Computed values

We ran r2SCAN+rVV10 with HSE06 band edges on Cl on Se's site in Sr2Ge2Se5 [P21/c] (site 4e at 0.32 0.51 0.29, in the growth that favours it most) (remark: further charges may be stable) and found that its defect formation energy ΔHD,q (q = +1, EF = EV) is -0.83 eV, its defect formation energy ΔHD,q (q = -1, EF = EV) is 2.76 eV and its defect formation energy ΔHD,q (q = -2, EF = EV) is 5.18 eV.
When Ni incorporated on the Cu sublattice (NiCu) in YCuSe2 [C2/m] is calculated with DD-RSH-CAM, the trap level Et − Ev (0/+1) is 1.30 eV and the trap depth Ec − Et (0/+1) is 0.95 eV.
We ran HSE06 hybrid DFT on MnGaBrCl4 [C2/m] and found that its calculated monolayer band gap is 4.54 eV.
We ran DD-RSH-CAM on F incorporated on the Se sublattice (FSe) in 3R-molybdenum sulfoselenide and found that its trap level Et − Ev (0/+1) is 0.55 eV, its trap depth Ec − Et (0/+1) is 0.79 eV, its trap level Et − Ev (-1/0) is 1.29 eV and its trap depth Ec − Et (-1/0) is 0.05 eV.